formula  symmetry  system  theory  remark  result
orthorhombic AlGa3Sc2Zn4  No. 21  -  r2SCAN  -  density 5.791 g/cm³; mean distance to the nearest neighbour 2.533 Å; lattice constant a 5.554 Å; lattice constant b 10.95 Å; lattice constant c 5.542 Å; mean distance from the Sc site to its 16 nearest neighbours 3.186 Å
orthorhombic MgO5Zr2  No. 63  -  PBEsol  -  electron effective mass 1.48 electron masses
CdZn4Te5  P3m1  -  r²SCAN+rVV10  -  calculated band gap 1.42 eV
Pd3In  Pm-3m  -  r²SCAN+SOC  -  density of states within about 0.2 eV of the Fermi level 0.719 states/eV per atom; mean Fermi velocity 3.848 10⁵ m/s
trigonal CuW2  No. 164  -  BEEF-vdW  without LO-TO splitting  highest zone-center phonon 192 cm⁻¹
rhombohedral Al3Sc2Zn  No. 166  under biaxial strain of +1.5% in the (0001) plane  PET-OMat-S (machine-learned potential)  without LO-TO splitting  highest zone-center phonon 411 cm⁻¹
tetragonal Al2HfTi  No. 123  -  SevenNet-0 (machine-learned potential)  without LO-TO splitting  highest zone-center phonon 263 cm⁻¹
monoclinic Mg2Se3Sn2Te  No. 8  -  HSE12s  -  volume 25.7 Å³ per atom
tetragonal AgTi2  No. 139  -  PBEsol  -  density of states within about 0.2 eV of the Fermi level 0.729 states/eV per atom; mean Fermi velocity 3.210 10⁵ m/s; Drude plasma energy (mean over directions) 3.992 eV; Drude plasma energy (in the basal plane) 3.684 eV; Drude plasma energy (along c) 4.546 eV; resistivity times mean free path, ρλ (mean over directions) 13.40 10⁻¹⁶ Ω m²
trigonal CGe3  No. 156  -  GFN1-xTB (tight binding)  without LO-TO splitting  highest zone-center phonon 499 cm⁻¹
monoclinic As2Se3  No. 12  [100] axis strained uniaxially by -3%  PET-OMat-S+D3(BJ) (machine-learned potential)  -  energy relative to the unstrained cell 3.063 meV/atom; uniaxial stress, positive in tension -1.498 GPa
ScIr2Ga  Fm-3m  -  r2SCAN  -  volume 15.0 Å³ per atom
Be2CuAlTe4  I-42m  -  PBEsol  -  bulk modulus 59 GPa
hexagonal La2P2PdPt  No. 187  under biaxial strain of -1% in the (0001) plane  PBEsol  -  lowest optical phonon at the zone centre (negative if imaginary) 30.18 cm⁻¹
Rh4AgLi  Pmmm  +3.6% shear strain between [010] and [001]  HSE06  -  density of states within about 0.2 eV of the Fermi level 0.652 states/eV per atom; energy relative to the unstrained cell 5.319 meV/atom; shear stress 3.365 GPa
Tl3NbO4  Imm2  at 4 GPa  PBEsol  -  lowest optical phonon at the zone centre (negative if imaginary) 31.18 cm⁻¹; mean electronic relative permittivity 6.263; long-wavelength refractive index (mean over directions) 2.502